Simulation summary

[hybrid DFT (HSE06)] platinum niobium sulfide PtNb₂S₆, neutral V_S (site 1 of 3) in a sheet, simulation box of 27 atoms: average DOS within approximately ±0.4 eV of the Fermi level = 0.168 states/eV per atom
[TASK] strontium silver copper phosphide Sr₂AgCu₃P₄ (space group P-4m2), neutral V_Cu (5-fold site), simulation box of 30 atoms: average DOS within approximately ±0.4 eV of the Fermi level = 0.351 states/eV per atom
[optB88-vdW] Ni3ZnSi2 (space group P6/mmm): average DOS within approximately ±0.4 eV of the Fermi level = 0.417 states/eV per atom
[MS-B86bl] gold tin antimonide AuSn₃Sb (space group P2₁/c): average DOS within approximately ±0.4 eV of the Fermi level = 0.429 states/eV per atom
[optPBE-vdW] tungsten molybdenum nitride W₅MoN₆ (space group P3m1): average DOS within approximately ±0.4 eV of the Fermi level = 0.670 states/eV per atom
[optPBE-vdW] L12 MnNi₃ (space group Pm-3m), Mo_Ni, dopant: Mo, 16.7% (remark: doubtful: the average over energy may be far from the value at the Fermi level itself, and can even change the other way): average DOS within approximately ±0.4 eV of the Fermi level = 0.998 states/eV per atom, spin polarisation in the vicinity of the Fermi level = -11.00 %
[optB88-vdW] CaMgCu (space group P4/nmm), neutral C interstitial, 48-atom cell: average DOS within approximately ±0.4 eV of the Fermi level = 0.580 states/eV per atom
[TM] Mg-La-Au-In compound Mg₃La₃AuIn₂ (space group P31m): average DOS within approximately ±0.4 eV of the Fermi level = 0.871 states/eV per atom
[DFT (r2SCAN)] CaTi2O4 (space group Cmcm), Mg substituting for Ti, 1 in 12: average DOS within approximately ±0.4 eV of the Fermi level = 0.363 states/eV per atom
[DFT-PBEsol] calcium tin antimonide Ca₅Sn₂Sb (space group I4/mcm), neutral Sn_Ca (9-fold site), simulation box of 32 atoms: average DOS within approximately ±0.4 eV of the Fermi level = 0.378 states/eV per atom
[DFT (r2SCAN)] Ca-Pd-Cu-Ga compound CaPdCuGa (space group R3m), neutral Pd_Ca, simulation box of 32 atoms: average DOS within approximately ±0.4 eV of the Fermi level = 0.398 states/eV per atom
[HISS] NbW₃S₅Te₃ (space group P3m1), N_S (site 3 of 5), 1 of 15 replaced (remark: doubtful): average DOS within approximately ±0.4 eV of the Fermi level = 0.274 states/eV per atom